Simulation summary

entrance-channel complex of the gas-phase TiI₄ + CH₃SH → Ti(CH₃S)I₃ + HI protolysis, S = 0
functional: ωB97M-V//ωB97X-D3(BJ)
remark: not checked against measurements
ΔH(298 K) relative to separated reactants: -31.9 kJ mol⁻¹

orthorhombic titanium monosilicide in Pnma, #62, Al atom occupying a Si lattice site, element-rich limits at μ_i = μ_i(pure element) or where a vacancy formation energy reaches zero, other compounds neglected
functional: DFT-r2SCAN
remark: not checked against measurements
heat of solution of bulk aluminum at the Ti-rich limit: -0.73 eV
heat of solution of bulk aluminum at the Si-rich limit: 0.88 eV

W(CH₃)₆* splitting into W(CH₃)₅* and CH₃* on the (112) facet of tetragonal WSi₂, Si-terminated, with 7.2 H per nm² preadsorbed, in-plane cell area 1.24 nm²
functional: harmonic transition-state theory on r2SCAN+rVV10//rev-vdW-DF2
remark: the same calculation in rev-vdW-DF2 missed its lab check on clean surfaces' barriers; any barrier to entering the layer is left out; may be too fast, as any rise to the separated fragments isn't counted
log10(s_r) at 300 °C, with s_r the reactive sticking coefficient without blocking by the layer: -5.7

MgO in Fm-3m, vanadium (V, which isn't a vacancy) on Mg's site, net spin 2 μB at charge +1 and 3 μB at charge 0
functional: HISS
remark: such values missed their lab check
emission FWHM at 0 K for electron capture in charge state +1: 0.80 eV
emission linewidth at 0 K for hole capture by the 0 charge state: 0.78 eV